crystal & case & method & remark & result \\
\hline
hydrolytic cleavage of the silicon–carbon bond in SiF3-CH2SiH3 (a molecular model for SiC or SiCO) by H3O⁺ in aqueous acid & microsolvated by 3 extra waters, 1 mol/L etchant, associative route & ωB97M-V/C-PCM//B3LYP-D4 & this method missed its lab check; probably too high, as the hydronium must stay beside the bond & G(reactant complex) − G(separated reactants) at 25 °C 44.9 kJ mol⁻¹; free energy of the adduct intermediate relative to the isolated reactants at 25 °C 86.9 kJ mol⁻¹; Gibbs energy of the second transition state relative to the separated reactants (Si-O forms, Si-C breaks and 3 H transfers, 25 °C) 192.8 kJ/mol; ΔG of the product complex vs. separated reactants (25 °C) -11.2 kJ mol⁻¹ \\
otherwise H-covered Si(001) with a (2×1) reconstruction & reaction AsH3(g) → AsH2* + H* (dissociative adsorption; AsH2 goes to the Si atom and H to the Ge atom) at the two atoms of one dimer (bare Si and bare Ge), 2.36 nm² surface cell & transition-state theory on rev-vdW-DF2//r2SCAN+rVV10 & r2SCAN+rVV10 missed its lab check on barriers & log10 of the number of barrier crossings per second per free site from the gas at 1 Torr, 400 °C 3.4; log10 of the number of barrier crossings per second per free site from the gas at 1 Torr, 600 °C 3.2; log10 of the number of barrier crossings per second per free site from the gas at 1 Torr, 800 °C 3.1; log10 of the number of barrier crossings per second per free site from the gas at 1 Torr, 1000 °C 3.1; log10(k/s⁻¹) from the adsorbed state at 400 °C 8.7; log10(k/s⁻¹) from the adsorbed state at 600 °C 9.6 \\